Simulation summary

[PBEsol] GdNbO4 (C2/c), (010) surface, 5.5 Å film: magnetic moment per atom = 1.2 μB/atom
[MACE-MPA-0+D3(BJ) (machine-learned potential)] Mg3Sc2SiO8 (Cm): GH = 71.93 GPa, Hill-averaged Young's modulus = 187.5 GPa, ν (Hill average) = 0.303, polycrystalline P-wave velocity = 8.603 km/s, shear sound speed (polycrystalline) = 4.570 km/s, Debye temperature ΘD from the average sound velocity = 684.0 K
[RS-DDH] CsLi2H3O3 (P21/m): computed maximum gap around the Fermi energy = 7.913 eV, computed highest occupied to lowest unoccupied eigenvalue gap = 7.913 eV
[HISS] Ge5Si4C (R3m, #160): computed electronic band gap = 0.0 eV
[MACE-MPA-0 (machine-learned potential)] Zr2Ti4VN7 (Imm2, #44): E_form = -1.6 eV per atom
[GAM] Sr2RuFeO6 (C2/m, #12), neutral strontium vacancy, 40-atom supercell (remark: doubtful: the moment doesn't fit the electron count, so bands are partly filled on this k-mesh): cell spin magnetic moment = 29.33 Bohr magnetons, largest local magnetic moment (spin contribution) = 3.889 Bohr magnetons
[r2SCAN] Sc4NiPt3Pd4Zn2Cd2 (Fmm2, #42): mean bond length at the Ni site for 12-fold coordination = 2.826 Å
[r2SCAN] Ca3PdGa3Ge2 (P31m, #157), aluminum-for-germanium substitution, sublattice concentration 1/6: a = 6.952 Å, unit-cell parameter c = 4.394 Å, average bond length at the dopant site (9 nearest neighbors) = 2.946 Å, relative variation of the volume per atom = 0.905 %
[r2SCAN] La3SnSb2 (Immm): a = 4.569 Å, unit cell dimension b = 6.556 Å, unit-cell parameter c = 14.18 Å
[HSE06] chalcopyrite CdSnP2 (I-42d, #122): E_form = -0.2 eV per atom [experimental value: formation enthalpy = -89.8 kJ/mol]
[LDA] Ba2Nb5O9 (P4/mmm), Hf substituting for Nb (4-fold site), 20% Hf: N(E) within ~0.4 eV of EF = 0.279 states/eV per atom
[MACE-MPA-0 (machine-learned potential)] Ca3IrO6 (R-3): E_form = -2.3 eV per atom
[r2SCAN] ZrFeNi4 (F-43m, #216), platinum-for-nickel substitution, sublattice concentration 1/16: N(E) within ~0.4 eV of EF = 0.832 states/eV per atom, spin polarisation in the vicinity of the Fermi level = -53.71 %, largest local magnetic moment (spin contribution) = 3.211 Bohr magnetons
[HSE06] Rb2LiTiCl6 (P-3m1), (10-10) surface, 12.1 Å film: average nearest-neighbour interatomic distance = 2.628 Å, film thickness (nucleus to nucleus) = 10.12 Å
[PET-OMat-S (machine-learned potential)] PuRu2Si2 (I4/mmm), (100) surface, 8.2 Å film: γ_surf = 2.3 J/m^2
[HSEsol+SOC] TaNbW2 (P4/mmm, #123), (110)-oriented surface, t_film = 6.8 Å (remark: doubtful: it includes the strain energy of another functional's geometry): γ_surf = 3.4 J/m^2
[r²SCAN+rVV10] Ti5MnPt6 (Immm), (001) surface, 5.9 Å film: N(E) within ~0.2 eV of EF = 0.966 states/eV per atom, spin polarisation in the vicinity of the Fermi level = 8.93 %, largest local magnetic moment (spin contribution) = 4.072 Bohr magnetons
[r2SCAN] Ta3B2 (P4/mbm, #127), gallium-for-boron substitution, Ga doping level: 12.5% (remark: doubtful: the average over energy may be far from the value at the Fermi level itself, and can even change the other way): N(E) within ~0.4 eV of EF = 0.279 states/eV per atom
[PBEsol+DMFT] LiTl2TiCl6 (P-3m1, #164), (10-10)-oriented surface, t_film = 5.9 Å: largest local d moment surviving at long times in the paramagnet = 0.994 Bohr magnetons, largest instantaneous d-electron local moment = 1.393 Bohr magnetons
[MS1] Cu2SnS3 (Cmc21), (100) surface, 17.0 Å film (remark: doubtful: it includes the strain energy of another functional's geometry): γ_surf = 0.2 J/m^2
[r2SCAN] TiW7 (P-4m2, #115), rhenium-for-tungsten substitution (site 2 of 3), sublattice concentration 1/28: a = 5.059 Å, unit-cell parameter c = 5.018 Å, average bond length at the dopant site (14 nearest neighbors) = 2.930 Å, relative variation of the volume per atom = -0.255 %
[r2SCAN] SnSi5C3Ge3 (Pmm2), B substituting for C (site 1 of 3), 1 in 12: a = 3.533 Å, unit cell dimension b = 3.563 Å, unit-cell parameter c = 15.53 Å, average bond length at the dopant site (4 nearest neighbors) = 2.146 Å, relative variation of the volume per atom = 0.382 %
[SevenNet-l3i5 (machine-learned potential)] BaPd2Ag4 (I4/mmm, #139), (100)-oriented surface, t_film = 7.0 Å: γ_surf = 0.7 J/m^2
[HSE06] Ni2Ge (P-62m): N(E) within ~0.4 eV of EF = 0.254 states/eV per atom
[PBEsol] Ca2Pt4ZnSn3 (P-4m2, #115), neutral tin vacancy (5-fold site), 30-atom supercell: N(E) within ~0.4 eV of EF = 0.506 states/eV per atom
[r²SCAN+rVV10] MgCuP (P63mc), (11-20) surface, 3.9 Å film: ionization energy = 4.0 eV
[r2SCAN] FrCdI3 (C2/m), (110) surface, 17.4 Å film: EA = 2.8 eV
[HSE06] Pd2NiAu3Sn6 (C2/m, #12), (100)-oriented surface, t_film = 10.8 Å: electron work function = 4.3 eV
[PBEsol] Ni2PdSi4 (Cm, #8): N(E) within ~0.4 eV of EF = 0.338 states/eV per atom, energy of mixing ΔE_mix (reference states: Pd3Si4 and Ni3Si4, both in space group C2/m) = 37.05 meV atom⁻¹
[HISS+SOC] Rh2In2Sn (P4/mbm, #127), (100)-oriented surface, t_film = 10.6 Å: computed electronic band gap = 0.0 eV
[r2SCAN] Cd3SbClI2 (Pm, #6), tellurium-for-iodine substitution (2-fold site), sublattice concentration 1/8: a = 7.644 Å, unit cell dimension b = 4.482 Å, unit-cell parameter c = 7.793 Å, average bond length at the dopant site (2 nearest neighbors) = 2.673 Å, relative variation of the volume per atom = -1.321 %
[PET-OMAD-S (machine-learned potential)] Hf2Ge (I4/mcm), Al substituting for Ge, 1 in 8: ΔE_sub = 1.2 eV